Calculated properties

SevenNet-l3i5 (machine-learned potential) run on Y₂PdZn (P4/mmm) finished: energy of formation = -0.64 eV per atom
PET-MAD-S 1.6 (machine-learned potential) run on Sr4Sc2C (I41/amd), at 1.5 GPa finished: volume = 33.0 Å³ per atom
r²SCAN+D3(BJ) run on MnFeSe₂ (P4̄m2), +3% uniaxial strain along [001], other dimensions held finished: density of states within about 0.2 eV of the Fermi level = 0.485 states/eV per atom, mean Fermi velocity = 3.470 10⁵ m/s, spin polarisation near the Fermi level = -2.32 %, largest spin moment on one atom = 2.807 μB, energy relative to the unstrained cell = 2.100 meV/atom, uniaxial stress, positive in tension = 1.150 GPa
rVV10 run on urea (CH₄N₂O) (P4̄2₁m), at 4 GPa finished: lowest optical phonon at the zone centre (negative if imaginary) = -41.11 cm⁻¹
PBEsol run on MoAu₄Ni₃ (I4/mmm), at 6 GPa finished: lattice constant a = 3.832 Å, lattice constant c = 15.13 Å, density = 15.85 g/cm³, mean distance to the nearest neighbour = 2.648 Å, mean distance from the Au site to its 12 nearest neighbours = 2.698 Å
PBEsol run on Mn₃P (Cmcm) finished: lattice constant a = 3.453 Å, lattice constant b = 14.83 Å, lattice constant c = 3.450 Å, density = 7.362 g/cm³, mean distance to the nearest neighbour = 2.260 Å, shortest distance from Mn to its first shell of neighbours = 2.216 Å [experiment: Mn3P (I-4): density 6.698 g/cm³ (X-ray)]
PBEsol+DMFT run on CoMn3 (P4/nmm) finished: largest lasting moment of a d shell in the paramagnet = 0.659 μB, largest instantaneous moment of a d shell = 2.151 μB, mass enhancement of the quasiparticles = 1.733
HSE06 run on Ga3AlNAs3 (P3m1) (remark: doubtful: it includes the strain energy of another functional's geometry) finished: energy of formation = -0.27 eV per atom
HSE12s run on ZrNbSe₃Te (Pm) finished: density of states within about 0.4 eV of the Fermi level = 0.422 states/eV per atom
rev-vdW-DF2 run on CuC₂N₃ (copper(I) dicyanamide) (Cmcm) finished: mean electron mass = 0.38 electron masses
r²SCAN+D3(BJ) run on C₂₀H₁₆Br₂ (P1̄), -0.8% biaxial strain in the (001) plane finished: mean electron mass = 1.46 electron masses
HSE06+D3 run on W₂ZrS₅Te (Cm) finished: volume = 21.1 Å³ per atom
TM run on orthorhombic tungsten diphosphide, +1.2% shear strain between [100] and [001] finished: density of states within about 0.2 eV of the Fermi level = 0.180 states/eV per atom
PET-MAD-S 1.6 (machine-learned potential) run on BeAg₂SnTe₄ (Ama2) finished: energy of formation = -0.21 eV per atom
N12 run on SrPdCu₄ (P6̄m2) (remark: doubtful: the k-mesh, or the interpolation on it, may be too coarse) finished: density of states within about 0.2 eV of the Fermi level = 0.294 states/eV per atom
HSE06 run on MgZr₄In₅ (P4/mmm) finished: theoretical band gap = 0.00 eV
rev-vdW-DF2 run on WSn₂S₄Se₂ (P6̄m2) finished: volume = 22.7 Å³ per atom
HSE06 run on RhPtCu₂Al₂ (Fmm2) finished: theoretical band gap = 0.00 eV
WC run on PtNiCuAl (Pmmm) (remark: doubtful: it includes the strain energy of another functional's geometry) finished: energy of formation = -0.56 eV per atom
MACE-MPA-0 (machine-learned potential) run on CeCuHf2N4 (Cmcm), +2.4% biaxial strain in the (001) plane finished: volume = 12.6 Å³ per atom
r²SCAN run on Ti2W2CoAl7 (Imm2) finished: energy of formation = -0.21 eV per atom
r²SCAN run on ScAl3N4 (R3m), -0.75% biaxial strain in the (11-20) plane finished: volume = 11.3 Å³ per atom
r²SCAN+rVV10 run on HfTaSe4 (C2/m) finished: theoretical band gap = 0.00 eV
PBEsol run on Lu₂Sc₆SbAs₇ (Imm2), +1% uniaxial strain along [010] finished: volume = 21.1 Å³ per atom